Computed values

rock salt Al0.75Sc0.25N with Mg on 18.8% of the cation sites and compensating vacancies on 6.25% of the N sites, stress-free, one quasi-random Al27Sc12Mg9N45 cell / HSE06 on r2SCAN+rVV10 geometries (remark: this method missed its lab check) / calculated band gap (counting any defect levels): 2.0 eV
polar orthorhombic (Pca21) ZrO2 with Dy on 18.8% of the cation sites and compensating vacancies on 4.69% of the O sites, stress-free, one quasi-random Zr26Dy6O61 cell / DFT-HSE06 (remark: not checked against measurements; the polar phase is strongly distorted; a more distorted form of the stress-free polar phase is lower; 4f levels left out) / calculated band gap (counting any defect levels): 5.0 eV
calcium and germanium co-doped zinc blende AlN, 12.5 at.% Ca and 12.5 at.% Ge on the cation sublattice, σ = 0, single SQS configuration, Al36Ca6Ge6N48 / r2SCAN+rVV10 (remark: the same calculation in HSE06 missed its lab check) / calculated band gap (counting any defect levels): 2.5 eV
perovskite SrTiO3 with 1 Sc and 1 Nb both substituting for Ti per 4 formula units, most stable arrangement identified, P1 cell fully relaxed at 0 GPa / HSE06 on r2SCAN+rVV10 geometries (remark: not checked against measurements) / calculated band gap: 3.8 eV
periodic (100) heterostructure of rutile-structured TiO2 and SiO2, 2 and 2 cation planes in turn, stress-free, space group Pmn21 / DD-PBE0 on r2SCAN+rVV10 geometries (remark: not checked against measurements) / calculated band gap: 3.3 eV
rutile TiO2 with 1 Be for Ti and 1 interstitial Be in 8 formula units, lowest arrangement found, stress-free, space group P1 / DFT-PBEsol (remark: not checked against measurements; the rutile cell is partly reconstructed) / calculated band gap: 2.3 eV
antipolar orthorhombic (Pbca) Hf0.5Zr0.5O2 with Ge on 6.25% of the cation sites, clamped to the polar phase's (001) plane at +3% biaxial strain, in its own lowest orientation, one quasi-random Hf15Zr15Ge2O64 cell / HSE06 on r2SCAN+rVV10 geometries (remark: not checked against measurements) / calculated band gap (counting any defect levels): 4.9 eV
rutile-phase TiO2 containing 2 Gd in place of Ti and 1 vacant O site per 12 formula units, most stable arrangement identified, P1 cell fully relaxed at 0 GPa / DD-PBE0 on r2SCAN+rVV10 geometries (remark: not checked against measurements; the rutile cell is partly reconstructed; the rutile cell can't hold a distortion that may lower it; 4f levels left out) / calculated band gap: 3.6 eV
rocksalt Al0.75Sc0.25N co-doped with 2.08% Mg on the cation sublattice and 2.08% O on the anion sublattice, σ = 0, single SQS configuration, Al35Sc12MgN47O / DFT-PBEsol (remark: the same calculation in HSE06 missed its lab check) / calculated band gap (counting any defect levels): 1.7 eV
non-polar orthorhombic (Pbcn) HfO2 with Sn on 6.25% of the cation sites and uncompensated vacancies on 1.56% of the O sites, σ = 0, single SQS configuration, Hf30Sn2O63 / DFT-r2SCAN (remark: not checked against measurements) / calculated band gap (counting any defect levels): 3.5 eV
a 3-layer stack of WS2 in AbA BcB CaC stacking, sites lettered from the bottom, anions in capitals / HSE06 on r2SCAN+rVV10 geometries (remark: not checked against measurements) / calculated band gap: 1.7 eV
perovskite SrTiO3 with 1 Y for Ti and 1 Nb for Ti in 4 formula units, lowest arrangement found, stress-free, space group P1 / DD-PBE0 on r2SCAN+rVV10 geometries (remark: not checked against measurements) / calculated band gap: 4.5 eV